{"compound": "monoclinic Cd3ClF5", "space_group": "#10", "method": "r2SCAN+rVV10", "net moment [μB per atom]": 0.00}